Relaxed structures from a DFT study of interstitial C near the interface of SiO2 on the polar faces of 4H-SiC (model 3)

They can include metastable forms and reference structures, such as a clean host or a free molecule. Learned potentials proposed many of the starting structures, and made any amorphous part.

A periodic cell (C92H8O62Si119), relaxed in r2SCAN:
281
Lattice="11.0972 0 0 -0.4268 11.089 0 -0.2774 0.1456 26.3739" pbc="T T T"
C 4.116 4.494 0.598
C 3.267 7.482 0.582
C 0.032 0.05 0.742
C 8.025 0.786 0.666
C 5.023 1.523 0.692
C 1.952 2.181 0.745
C 10.123 3.009 0.721
C 7.128 3.762 0.67
C 1.148 5.218 0.737
C 5.503 9.643 0.67
C 9.291 5.964 0.784
C 6.306 6.706 0.752
C 0.326 8.17 0.784
C 8.503 8.98 0.813
C 2.409 10.407 0.835
Si 3.71 2.75 1.227
Si 9.765 1.26 1.268
Si 6.731 2.025 1.302
Si 0.719 3.494 1.328
Si 8.842 4.239 1.313
Si 5.843 4.979 1.297
Si 2.859 5.737 1.258
Si 8.022 7.201 1.335
Si 5.005 7.938 1.293
Si 4.183 10.882 1.275
Si -0.111 6.452 1.359
Si 2.022 8.654 1.367
Si 10.223 9.443 1.398
Si 7.167 10.181 1.363
Si 1.619 0.541 1.613
C 9.723 1.272 3.194
C 6.721 2.017 3.193
C 3.717 2.757 3.158
C 0.741 3.494 3.223
C 8.848 4.232 3.209
C 5.853 4.976 3.188
C 2.878 5.725 3.172
C -0.103 6.454 3.244
C 8.01 7.211 3.222
C 5.003 7.936 3.191
C 7.159 10.158 3.235
C 4.164 10.883 3.192
C 2.034 8.66 3.255
C 10.17 9.421 3.276
C 1.608 0.539 3.404
Si 6.295 0.294 3.843
Si 8.433 2.504 3.832
Si 5.431 3.251 3.814
Si 2.452 3.995 3.822
Si 7.57 5.47 3.831
Si 4.578 6.21 3.826
Si 6.718 8.427 3.842
Si 3.339 1.043 3.878
Si 0.305 1.788 3.9
Si 10.559 4.731 3.855
Si 1.604 6.938 3.865
Si 9.72 7.69 3.872
Si 3.737 9.164 3.854
Si 0.762 9.88 3.937
Si 8.874 10.648 3.867
C 6.296 0.289 5.738
C 8.431 2.506 5.733
C 5.437 3.25 5.716
C 2.456 3.992 5.73
C 7.573 5.468 5.73
C 4.582 6.209 5.725
C 6.717 8.421 5.738
C 3.326 1.039 5.766
C 0.315 1.78 5.782
C 10.566 4.732 5.751
C 1.605 6.943 5.76
C 9.714 7.687 5.763
C 3.735 9.168 5.751
C 0.757 9.894 5.811
C 8.864 10.642 5.76
Si 5.862 4.976 6.349
Si 1.608 0.546 6.398
Si 9.708 1.279 6.383
Si 6.719 2.017 6.35
Si 3.737 2.766 6.367
Si 0.751 3.506 6.383
Si 8.857 4.236 6.357
Si 2.882 5.714 6.372
Si -0.102 6.457 6.387
Si 8.004 7.192 6.366
Si 5.009 7.93 6.367
Si 2.037 8.662 6.404
Si 10.139 9.407 6.404
Si 7.152 10.143 6.367
Si 4.168 10.889 6.381
C 6.717 2.014 8.236
C 8.864 4.239 8.241
C 5.86 4.976 8.239
C 1.605 0.545 8.29
C 9.712 1.274 8.263
C 3.731 2.764 8.253
C 0.754 3.504 8.275
C 2.878 5.716 8.263
C -0.098 6.465 8.28
C 8.011 7.193 8.252
C 5.005 7.926 8.256
C 2.031 8.666 8.294
C 10.142 9.409 8.293
C 7.153 10.134 8.255
C 4.16 10.886 8.265
Si 7.154 3.745 8.85
Si 8 0.776 8.866
Si 5.003 1.529 8.88
Si 2.035 2.274 8.916
Si 10.137 3 8.885
Si 4.148 4.482 8.888
Si 1.175 5.23 8.911
Si 9.292 5.964 8.892
Si 6.303 6.706 8.866
Si 3.301 7.43 8.92
Si 0.326 8.186 8.941
Si 8.44 8.908 8.915
Si 5.44 9.65 8.883
Si 2.455 10.392 8.915
Si 10.564 11.133 8.918
C 7.994 0.766 10.74
C 7.157 3.748 10.722
C 6.31 6.713 10.74
C 4.995 1.529 10.771
C 2.036 2.279 10.824
C 10.134 2.989 10.773
C 4.138 4.484 10.782
C 1.167 5.233 10.809
C 9.306 5.965 10.786
C 3.291 7.425 10.831
C 8.451 8.9 10.827
C 5.437 9.644 10.767
C 2.453 10.395 10.812
C -0.533 11.134 10.819
C 0.332 8.198 10.861
Si 6.718 2.019 11.32
Si 5.868 4.987 11.306
Si 1.605 0.547 11.434
Si 9.68 1.263 11.397
Si 0.732 3.51 11.414
Si 8.863 4.237 11.375
Si 8.014 7.156 11.432
Si 5.015 7.915 11.389
Si 7.148 10.132 11.385
Si 4.167 10.881 11.397
Si 3.75 2.773 11.465
Si 2.86 5.696 11.474
Si -0.093 6.47 11.463
Si 2.044 8.685 11.497
Si 10.148 9.425 11.507
C 6.716 1.999 13.149
C 5.835 5.006 13.117
C 8.864 4.225 13.241
C 1.61 0.579 13.32
C 9.655 1.236 13.291
C 0.699 3.514 13.291
C 8.015 7.121 13.349
C 5.016 7.886 13.262
C 7.133 10.109 13.257
C 4.181 10.875 13.281
C 3.778 2.78 13.442
C 2.844 5.674 13.43
C -0.074 6.484 13.37
C 2.074 8.71 13.443
C 10.156 9.443 13.473
Si 6.307 0.315 13.796
Si 0.247 1.781 13.826
Si 6.729 8.357 13.836
Si 3.357 1.02 13.92
Si 8.367 2.483 13.851
Si 5.605 3.326 13.858
Si 10.514 4.767 13.907
Si 7.475 5.331 13.943
Si 4.602 6.154 13.864
Si 2.375 3.913 14.044
Si 1.63 6.984 14.048
Si 9.707 7.675 14.008
Si 3.847 9.155 13.979
Si 8.782 10.632 13.985
Si 0.804 9.984 14.072
C 6.854 3.929 15.249
O 6.397 0.474 15.416
O 0.059 1.87 15.436
O 3.412 0.85 15.544
C 7.906 3.127 15.535
O 10.34 4.938 15.546
O 4.763 5.982 15.476
H 9.684 7.646 15.491
O 6.704 8.252 15.46
O 4.222 9.123 15.613
O 8.456 10.682 15.617
O 2.037 3.624 15.677
O 1.722 7.145 15.695
O 1.013 10.236 15.718
H 8.723 3.544 16.11
Si 0.986 2.638 16.513
Si 5.56 8.733 16.503
Si 7.11 11.081 16.459
Si 2.393 0.166 16.599
Si 10.563 4.913 17.144
Si 4.72 6.044 17.079
O 1.67 1.435 17.33
Si 1.877 6.759 17.264
O 6.326 9.919 17.3
O 7.92 1.155 17.49
O -0.03 3.416 17.506
O 3.198 5.9 17.544
O 5.251 7.517 17.519
O 0.658 5.83 17.644
O 5.514 4.842 17.781
O 2.734 10.548 17.817
O 9.345 5.534 18.02
O 1.827 7.905 18.404
Si 7.607 1.651 18.972
O 7.057 3.168 19.01
Si 5.746 4.096 19.191
O 10.516 7.677 19.434
Si 2.595 10.545 19.431
Si 9.637 6.297 19.451
O 4.489 3.173 19.632
O 6.528 0.678 19.706
Si 0.919 8.246 19.718
O 9.003 1.592 19.791
O 1.167 9.856 19.849
O 3.843 9.624 19.926
O 8.187 6.703 20.014
O 3.082 0.951 20.066
O 6.002 5.223 20.321
O 10.419 5.189 20.36
O 5.885 7.878 20.514
Si 3.865 2.189 20.767
Si 6.779 6.56 20.782
Si 4.785 8.939 21.049
O 1.373 7.634 21.161
Si 6.284 0.603 21.32
Si 9.059 1.69 21.396
O 5.035 1.552 21.693
O 2.931 3.058 21.753
O 9.418 3.191 21.825
Si 10.358 4.499 21.819
O 5.584 10.162 21.773
O 10.136 0.662 22.012
O 7.613 1.234 21.998
O 2.797 5.703 22.091
O 3.822 8.131 22.055
Si 2.474 7.28 22.295
O 0.697 4.143 22.438
O 7.109 6.383 22.364
Si 2.298 4.258 22.621
O 9.648 5.563 22.784
O 8.731 9.638 23.253
Si 8.254 5.997 23.428
Si 9.5 11.054 23.446
O 2.013 7.598 23.856
O -0.128 11.005 24.115
O 2.702 4.191 24.206
O 8.661 7.278 24.307
Si 8.052 8.74 24.418
O 9.032 0.831 24.469
O 7.766 4.91 24.492
O 6.445 8.615 24.518
O 5.276 4.131 24.603
O 7.141 2.428 24.66
O 3.954 9.114 24.684
O 5.959 11.102 24.662
O 4.076 6.407 24.754
Si 3.164 7.732 25.046
Si 3.914 4.823 25.104
Si 7.591 0.99 25.187
Si 6.755 3.876 25.191
Si 5.381 9.674 25.187
Si 0.819 0.386 25.56
O 1.359 1.961 25.698
O 8.535 9.437 25.787
O 1.743 10.543 25.784
H 4.753 1.651 25.966
H 9.879 3.178 25.997
H 0.817 5.357 26.011
H 6.047 6.851 26.03
H 9.048 6.124 26.069
H 0.048 8.327 26.059

A periodic cell (C92H8O62Si119), relaxed in r2SCAN:
281
Lattice="11.0972 0 0 -0.4268 11.089 0 -0.2774 0.1456 26.3739" pbc="T T T"
C 4.128 4.505 0.599
C 3.275 7.494 0.584
C 0.041 0.061 0.744
C 8.034 0.796 0.669
C 5.033 1.535 0.693
C 1.962 2.193 0.746
C 10.132 3.021 0.723
C 7.139 3.773 0.672
C 1.157 5.229 0.738
C 5.51 9.654 0.671
C 9.3 5.976 0.786
C 6.315 6.718 0.753
C 0.336 8.182 0.785
C 8.511 8.991 0.814
C 2.419 10.419 0.838
Si 3.719 2.761 1.228
Si 9.774 1.272 1.269
Si 6.741 2.036 1.305
Si 0.729 3.506 1.329
Si 8.852 4.252 1.315
Si 5.854 4.99 1.298
Si 2.869 5.748 1.259
Si 8.031 7.212 1.337
Si 5.014 7.949 1.294
Si 4.192 10.894 1.277
Si -0.101 6.465 1.36
Si 2.032 8.666 1.369
Si 10.231 9.455 1.399
Si 7.176 10.192 1.364
Si 1.628 0.553 1.615
C 9.733 1.285 3.195
C 6.731 2.03 3.195
C 3.727 2.769 3.159
C 0.751 3.507 3.224
C 8.859 4.245 3.211
C 5.863 4.989 3.189
C 2.889 5.738 3.173
C -0.093 6.467 3.244
C 8.02 7.225 3.224
C 5.013 7.95 3.193
C 7.169 10.172 3.236
C 4.174 10.897 3.193
C 2.044 8.674 3.256
C 10.18 9.434 3.277
C 1.618 0.552 3.405
Si 6.305 0.307 3.845
Si 8.443 2.518 3.833
Si 5.441 3.264 3.815
Si 2.463 4.009 3.823
Si 7.58 5.483 3.833
Si 4.588 6.223 3.827
Si 6.728 8.441 3.844
Si 3.349 1.057 3.88
Si 0.314 1.801 3.902
Si 10.569 4.744 3.855
Si 1.615 6.952 3.865
Si 9.73 7.704 3.872
Si 3.747 9.178 3.856
Si 0.772 9.894 3.938
Si 8.883 10.662 3.868
C 6.307 0.304 5.74
C 8.441 2.52 5.735
C 5.448 3.264 5.718
C 2.468 4.007 5.73
C 7.583 5.484 5.731
C 4.593 6.225 5.726
C 6.728 8.438 5.74
C 3.336 1.054 5.767
C 0.325 1.795 5.784
C 10.576 4.747 5.752
C 1.616 6.959 5.759
C 9.725 7.703 5.763
C 3.746 9.184 5.753
C 0.767 9.909 5.811
C 8.875 10.657 5.762
Si 5.873 4.991 6.349
Si 1.618 0.561 6.4
Si 9.717 1.293 6.386
Si 6.729 2.031 6.352
Si 3.749 2.78 6.369
Si 0.762 3.521 6.383
Si 8.868 4.251 6.358
Si 2.893 5.729 6.37
Si -0.091 6.473 6.385
Si 8.014 7.209 6.365
Si 5.02 7.946 6.368
Si 2.047 8.678 6.405
Si 10.15 9.422 6.405
Si 7.163 10.16 6.371
Si 4.179 10.905 6.384
C 6.727 2.029 8.238
C 8.874 4.255 8.242
C 5.871 4.992 8.239
C 1.616 0.562 8.293
C 9.721 1.288 8.266
C 3.743 2.778 8.254
C 0.766 3.521 8.273
C 2.888 5.733 8.261
C -0.086 6.482 8.276
C 8.021 7.212 8.25
C 5.016 7.944 8.257
C 2.043 8.685 8.294
C 10.153 9.426 8.294
C 7.164 10.154 8.261
C 4.172 10.905 8.27
Si 7.162 3.757 8.85
Si 11.002 0.063 8.921
Si 8.009 0.797 8.878
Si 5.018 1.548 8.889
Si 2.046 2.291 8.916
Si 10.151 3.015 8.881
Si 4.156 4.498 8.884
Si 1.186 5.247 8.909
Si 9.305 5.984 8.885
Si 6.314 6.723 8.864
Si 3.313 7.447 8.918
Si 0.338 8.204 8.94
Si 8.452 8.928 8.914
Si 5.452 9.668 8.886
Si 2.469 10.411 8.918
C 7.163 3.76 10.721
C 6.32 6.729 10.739
C -0.094 0.066 10.824
C 8.003 0.79 10.761
C 5.011 1.551 10.787
C 2.048 2.298 10.824
C 10.148 3.006 10.763
C 4.143 4.5 10.772
C 1.177 5.251 10.806
C 9.32 5.988 10.774
C 3.304 7.443 10.827
C 8.465 8.922 10.825
C 5.451 9.664 10.771
C 2.47 10.415 10.815
C 0.347 8.217 10.859
Si 8.876 4.256 11.343
Si 5.87 4.999 11.295
Si 1.621 0.566 11.435
Si 9.693 1.288 11.409
Si 6.729 2.043 11.363
Si 0.742 3.527 11.412
Si 8.028 7.18 11.42
Si 5.026 7.935 11.385
Si 7.162 10.151 11.392
Si 4.184 10.902 11.409
Si 3.759 2.795 11.468
Si 2.87 5.714 11.468
Si -0.081 6.488 11.46
Si 2.059 8.705 11.495
Si 10.164 9.444 11.505
C 5.841 5.029 13.101
C 6.742 2.047 13.219
C 8.895 4.271 13.182
C 1.633 0.597 13.319
C 9.675 1.271 13.312
C 0.707 3.533 13.292
C 8.033 7.147 13.336
C 5.028 7.909 13.254
C 7.153 10.126 13.263
C 4.208 10.901 13.296
C 3.78 2.808 13.442
C 2.855 5.695 13.423
C -0.059 6.503 13.374
C 2.091 8.733 13.437
C 10.177 9.464 13.466
Si 6.34 0.338 13.822
Si 0.276 1.797 13.832
Si 7.515 5.354 13.834
Si 6.739 8.371 13.837
Si 3.376 1.044 13.924
Si 8.452 2.597 13.868
Si 5.579 3.391 13.943
Si 10.521 4.785 13.901
Si 4.611 6.179 13.855
Si 2.379 3.937 14.042
Si 1.646 7.008 14.04
Si 9.724 7.697 14.006
Si 3.862 9.175 13.981
Si 8.805 10.648 13.986
Si 0.825 10.005 14.071
C 6.928 4.151 15.242
O 0.109 1.86 15.443
O 6.453 0.401 15.455
O 3.436 0.872 15.55
C 7.703 3.075 15.508
O 10.256 4.896 15.527
O 4.763 6.028 15.468
H 9.693 7.666 15.488
O 6.698 8.224 15.459
O 4.228 9.123 15.617
O 8.501 10.623 15.625
O 2.045 3.651 15.676
O 1.74 7.179 15.683
O 1.035 10.259 15.716
H 7.176 2.287 16.015
Si 1.009 2.655 16.52
Si 5.547 8.686 16.508
Si 7.16 10.967 16.494
Si 2.414 0.185 16.604
Si 10.505 4.891 17.12
Si 4.681 6.016 17.07
Si 1.851 6.746 17.242
O 1.709 1.462 17.342
O 6.349 9.832 17.333
O 7.994 1.02 17.54
O -0.019 3.424 17.503
O 3.152 5.847 17.505
O 5.207 7.486 17.531
O 0.583 5.866 17.561
O 5.472 4.814 17.771
O 2.743 10.547 17.819
O 9.311 5.498 18.039
O 1.839 7.864 18.412
O 7.036 3.107 18.91
Si 7.626 1.607 18.976
Si 5.75 4.055 19.164
O 10.523 7.652 19.43
Si 2.604 10.527 19.434
Si 9.639 6.274 19.455
O 4.502 3.14 19.644
O 6.546 0.649 19.726
Si 0.926 8.22 19.718
O 9.005 1.625 19.82
O 1.178 9.829 19.843
O 3.857 9.609 19.924
O 8.203 6.704 20.035
O 3.082 0.928 20.08
O 6.056 5.169 20.296
O 10.427 5.167 20.361
O 5.872 7.828 20.52
Si 3.871 2.164 20.78
Si 6.789 6.524 20.782
Si 4.791 8.914 21.049
O 1.37 7.615 21.167
Si 6.293 0.576 21.337
Si 9.056 1.703 21.425
O 5.035 1.514 21.706
O 2.945 3.045 21.763
Si 10.368 4.499 21.831
O 5.605 10.128 21.776
O 9.406 3.203 21.868
O 10.141 0.676 22.024
O 7.613 1.224 22.018
O 2.803 5.695 22.098
O 3.817 8.127 22.06
Si 2.473 7.271 22.302
O 0.707 4.13 22.445
O 7.108 6.34 22.367
Si 2.309 4.247 22.628
O 9.673 5.586 22.784
O 8.735 9.646 23.257
Si 8.269 5.991 23.427
Si 9.506 11.06 23.455
O 2.013 7.597 23.861
O -0.121 11.01 24.121
O 2.72 4.187 24.212
O 8.654 7.282 24.301
Si 8.052 8.746 24.418
O 9.04 0.84 24.478
O 7.808 4.897 24.497
O 6.446 8.621 24.52
O 5.299 4.161 24.602
O 7.134 2.431 24.664
O 3.956 9.123 24.685
O 5.967 11.107 24.662
O 4.08 6.418 24.755
Si 3.167 7.741 25.048
Si 3.928 4.834 25.105
Si 7.596 0.997 25.191
Si 6.772 3.885 25.193
Si 5.384 9.681 25.189
Si 0.828 0.397 25.563
O 1.367 1.972 25.698
O 8.541 9.44 25.787
O 1.753 10.555 25.787
H 4.764 1.663 25.968
H 9.888 3.19 25.998
H 0.827 5.368 26.012
H 6.056 6.862 26.032
H 9.057 6.137 26.071
H 0.059 8.34 26.06

A periodic cell (C92H8O62Si119), relaxed in r2SCAN:
281
Lattice="11.0972 0 0 -0.4268 11.089 0 -0.2774 0.1456 26.3739" pbc="T T T"
C 4.119 4.498 0.599
C 3.269 7.485 0.58
C 0.033 0.054 0.736
C 8.027 0.79 0.66
C 5.025 1.526 0.689
C 1.955 2.185 0.742
C 10.125 3.013 0.718
C 7.129 3.765 0.667
C 1.151 5.222 0.735
C 6.308 6.71 0.749
C 5.503 9.646 0.666
C 9.294 5.968 0.782
C 0.329 8.173 0.781
C 8.505 8.984 0.81
C 2.41 10.41 0.829
Si 3.712 2.753 1.226
Si 9.767 1.264 1.262
Si 6.733 2.028 1.299
Si 0.722 3.498 1.325
Si 8.844 4.243 1.31
Si 5.846 4.983 1.296
Si 2.862 5.74 1.258
Si 8.026 7.205 1.332
Si 5.008 7.941 1.29
Si 4.184 10.885 1.271
Si -0.108 6.456 1.358
Si 2.025 8.658 1.363
Si 10.225 9.447 1.395
Si 7.169 10.185 1.358
Si 1.621 0.544 1.608
C 9.728 1.275 3.189
C 6.725 2.021 3.19
C 3.721 2.76 3.156
C 0.745 3.498 3.22
C 8.853 4.236 3.206
C 5.858 4.98 3.187
C 2.883 5.729 3.171
C -0.099 6.458 3.243
C 8.015 7.215 3.219
C 5.008 7.939 3.189
C 7.163 10.162 3.231
C 4.167 10.887 3.189
C 2.038 8.664 3.252
C 10.175 9.424 3.273
C 1.613 0.542 3.399
Si 6.299 0.298 3.839
Si 8.438 2.508 3.827
Si 5.436 3.255 3.812
Si 2.457 4 3.82
Si 7.575 5.474 3.829
Si 4.583 6.214 3.824
Si 6.722 8.431 3.839
Si 3.343 1.047 3.876
Si 0.31 1.792 3.896
Si 10.563 4.734 3.852
Si 1.61 6.942 3.864
Si 9.724 7.694 3.87
Si 3.742 9.167 3.852
Si 0.767 9.885 3.934
Si 8.878 10.652 3.862
C 6.302 0.294 5.734
C 8.438 2.51 5.729
C 5.444 3.255 5.714
C 2.463 3.998 5.727
C 10.572 4.736 5.748
C 7.579 5.473 5.728
C 4.589 6.213 5.724
C 6.723 8.425 5.735
C 3.743 9.17 5.75
C 3.332 1.044 5.765
C 0.322 1.785 5.777
C 1.614 6.947 5.759
C 9.721 7.692 5.762
C 0.765 9.898 5.807
C 8.871 10.646 5.755
Si 6.725 2.022 6.347
Si 5.868 4.981 6.348
Si 1.614 0.55 6.396
Si 9.715 1.283 6.377
Si 3.744 2.773 6.366
Si 0.759 3.511 6.38
Si 8.864 4.24 6.354
Si 2.891 5.716 6.374
Si -0.094 6.461 6.383
Si 8.009 7.197 6.365
Si 5.018 7.932 6.368
Si 2.044 8.666 6.403
Si 10.147 9.413 6.401
Si 7.157 10.148 6.361
Si 4.174 10.891 6.377
C 6.724 2.019 8.233
C 8.872 4.244 8.238
C 5.868 4.981 8.237
C 7.159 10.14 8.248
C 1.612 0.551 8.29
C 9.72 1.278 8.255
C 3.739 2.772 8.252
C 0.765 3.509 8.27
C 2.891 5.717 8.269
C -0.086 6.47 8.274
C 8.016 7.199 8.253
C 5.016 7.926 8.261
C 2.041 8.67 8.293
C 10.153 9.417 8.29
C 4.167 10.887 8.26
Si 7.158 3.753 8.847
Si 10.996 0.055 8.921
Si 8.011 0.78 8.858
Si 5.006 1.531 8.87
Si 2.046 2.279 8.915
Si 10.149 3.002 8.876
Si 4.165 4.486 8.902
Si 1.187 5.234 8.91
Si 9.305 5.973 8.88
Si 6.31 6.701 8.878
Si 3.311 7.434 8.922
Si 0.335 8.192 8.938
Si 8.45 8.919 8.903
Si 5.45 9.652 8.881
Si 2.462 10.397 8.913
C 8.005 0.769 10.732
C 7.163 3.754 10.719
C -0.105 0.064 10.83
C 4.996 1.527 10.751
C 2.051 2.284 10.822
C 10.151 2.993 10.758
C 4.164 4.486 10.808
C 1.183 5.237 10.809
C 9.323 5.976 10.766
C 6.322 6.701 10.766
C 3.303 7.428 10.833
C 8.466 8.918 10.806
C 5.448 9.642 10.768
C 2.458 10.4 10.809
C 0.341 8.206 10.86
Si 6.719 2.017 11.283
Si 8.883 4.24 11.333
Si 1.613 0.556 11.437
Si 9.675 1.286 11.416
Si 0.748 3.511 11.41
Si 5.889 4.975 11.379
Si 8.039 7.183 11.402
Si 5.026 7.911 11.397
Si 7.161 10.136 11.378
Si 4.175 10.883 11.39
Si 3.766 2.77 11.471
Si 2.876 5.698 11.481
Si -0.08 6.474 11.458
Si 2.054 8.691 11.494
Si 10.158 9.44 11.503
C 6.713 1.977 13.089
C 8.914 4.252 13.168
C 5.91 4.972 13.24
C 1.612 0.587 13.322
C 9.626 1.292 13.338
C 0.725 3.514 13.287
C 8.064 7.181 13.297
C 5.033 7.872 13.27
C 7.149 10.108 13.253
C 4.191 10.872 13.273
C 3.794 2.767 13.447
C 2.868 5.671 13.432
C -0.055 6.488 13.374
C 2.086 8.717 13.435
C 10.171 9.472 13.469
Si 6.325 0.31 13.772
Si 0.248 1.797 13.843
Si 8.294 2.611 13.817
Si 6.746 8.361 13.833
Si 3.363 1.012 13.921
Si 10.544 4.756 13.895
Si 7.663 5.43 13.86
Si 4.627 6.133 13.898
Si 5.635 3.22 13.964
Si 2.398 3.909 14.045
Si 1.651 6.99 14.04
Si 9.739 7.704 13.996
Si 3.86 9.153 13.97
Si 8.787 10.659 13.994
Si 0.815 9.995 14.069
C 7.188 3.369 15.246
O 6.436 0.476 15.389
O 3.425 0.828 15.545
O 0.088 1.882 15.455
C 7.374 4.681 15.534
O 10.323 4.82 15.526
O 4.687 5.974 15.527
H 9.685 7.649 15.477
O 6.701 8.21 15.459
O 4.232 9.136 15.602
O 8.471 10.677 15.629
O 2.066 3.634 15.68
O 1.732 7.18 15.682
O 1.009 10.242 15.717
H 6.63 5.16 16.143
Si 1.016 2.655 16.526
Si 5.557 8.726 16.494
Si 7.118 11.08 16.457
Si 2.395 0.164 16.602
Si 10.506 4.875 17.126
Si 4.61 6.074 17.131
O 1.702 1.447 17.336
Si 1.793 6.796 17.253
O 6.333 9.911 17.285
O 7.899 1.179 17.47
O 0.021 3.431 17.539
O 5.192 7.538 17.529
O 0.534 5.905 17.565
O 3.094 5.924 17.594
O 5.396 4.872 17.845
O 2.702 10.529 17.832
O 9.29 5.464 18.03
O 1.743 7.931 18.399
Si 7.57 1.669 18.953
O 6.987 3.174 18.989
Si 5.676 4.088 19.226
Si 9.598 6.25 19.45
Si 2.548 10.525 19.445
O 10.46 7.646 19.459
O 6.504 0.678 19.689
O 4.429 3.155 19.657
Si 0.857 8.239 19.734
O 8.962 1.629 19.783
O 3.796 9.601 19.934
O 1.114 9.848 19.871
O 8.144 6.645 20.012
O 3.035 0.927 20.089
O 5.955 5.19 20.375
O 10.402 5.155 20.356
O 5.85 7.85 20.503
Si 3.82 2.161 20.791
Si 6.743 6.536 20.797
Si 4.755 8.917 21.042
O 1.342 7.621 21.165
Si 6.261 0.586 21.303
Si 9.027 1.691 21.39
O 5.006 1.521 21.693
O 5.57 10.14 21.748
O 2.899 3.029 21.79
O 9.382 3.186 21.848
Si 10.334 4.486 21.825
O 10.112 0.662 21.992
O 7.586 1.217 21.988
O 2.762 5.686 22.094
O 3.801 8.108 22.055
Si 2.447 7.266 22.298
O 7.086 6.397 22.379
O 0.667 4.127 22.459
Si 2.269 4.244 22.64
O 9.628 5.573 22.769
O 8.737 9.637 23.25
Si 8.242 6.004 23.429
Si 9.496 11.061 23.434
O 2 7.592 23.861
O -0.13 11.026 24.102
O 2.688 4.193 24.222
O 8.659 7.28 24.31
Si 8.054 8.745 24.416
O 9.025 0.833 24.458
O 7.761 4.913 24.493
O 6.447 8.621 24.515
O 5.269 4.13 24.602
O 7.136 2.432 24.655
O 4.073 6.407 24.75
O 3.953 9.113 24.678
O 5.952 11.106 24.658
Si 3.161 7.732 25.043
Si 3.909 4.825 25.106
Si 7.587 0.993 25.181
Si 6.75 3.878 25.189
Si 5.378 9.676 25.183
Si 0.819 0.393 25.552
O 1.361 1.966 25.695
O 8.538 9.443 25.784
O 1.741 10.546 25.777
H 4.754 1.655 25.964
H 9.882 3.183 25.993
H 0.821 5.362 26.01
H 6.049 6.853 26.028
H 9.053 6.128 26.067
H 0.052 8.329 26.057
